First-principles data

PBE+D3(BJ) gives neutral interstitial Cu in Hf4ZrSe9Te (space group P3m1) (45 atoms per supercell, pure elements as reference) a defect formation energy of 0.42 eV.

AM05 predicts that neutral interstitial H in rutile HfO2 (oxygen-rich, 24 atoms/cell) (remark: doubtful: it includes the strain energy of another functional's geometry) has a defect formation energy of 2.46 eV.

LDA gives a neutral Pb vacancy in PbCdSeTe (space group R3m) (28 atoms per supercell, pure elements as reference) (remark: doubtful: it includes the strain energy of another functional's geometry) a defect formation energy of 1.87 eV.

PBE predicts that a neutral Si vacancy in SrCaSi (space group Pnma) (24 atoms per supercell, pure elements as reference) (remark: doubtful: it includes the strain energy of another functional's geometry) has a defect formation energy of 2.87 eV.